Calculated properties

Task: estimate the r²SCAN+rVV10 result for NiVTeS3 (P4mm).
Answer: calculated density 5.09 g/cm3, energy relative to competing phases 316 meV atom⁻¹, cohesive energy per atom 4.01 eV atom⁻¹ and Fermi-level density of states 0.32 per eV per atom